{"formula": "Si dangling bond (backed by three N) near the interface of SiO2 on Si3N4", "case": "2.0 Å from interface 1 on the amorphous Si3N4 side", "xc": "HSE06", "remark": "one site in one model; this method missed its lab check", "+1/0 CTL referenced to the VBM of amorphous Si3N4 [eV]": 1.11, "0/-1 CTL referenced to the VBM of amorphous Si3N4 [eV]": 2.78}
{"formula": "the reaction BH3* → BH2* + H* on Mo(110) precovered with 8.0 O per nm²", "case": "1.12 nm² cell", "xc": "RPBE//rev-vdW-DF2", "remark": "any barrier to entering the layer is left out", "ETS relative to the gas-phase reactant [eV]": -1.21}